Computed values

formula	space group	system	theory	spin-up minus spin-down electron count in the atom's Voronoi cell [electrons]	integrated d spin density inside the atomic PAW sphere [electrons]
monoclinic HfO2	P21/c	In on Hf's site next to interstitial Cu, charge +1, spin 1/2, about C1 symmetry, nucleus: Hf with 7 O at 2.05 to 2.22 Å and 1 Cu at 2.58 Å, 2.58 Å from the atom with the most spin	HSE06 hybrid DFT	-0.005	-0.004